r2SCAN predicts that an In atom (bonded to 5 O; 3.89 Å from the defect) at interstitial H (charge +1; as a hydroxyl; nearest metals Zn at 2.7 Å, Zn at 2.7 Å, Zn at 2.7 Å, Zn at 3.5 Å and In at 3.8 Å) in reduced-density amorphous InGaZnO4 (ρ = 5.24 g cm⁻³) (remark: not checked against measurements; a learned potential made the glass; without the cell's charged background, about 0.2 eV higher per unit of positive charge; with the core hole its sign may differ) has an initial-state In 1s binding-energy shift (relative to its element's mean in the defect-free film) of -0.17 eV and an initial-state In 1s binding-energy shift (relative to the same atom without the defect) of -0.02 eV.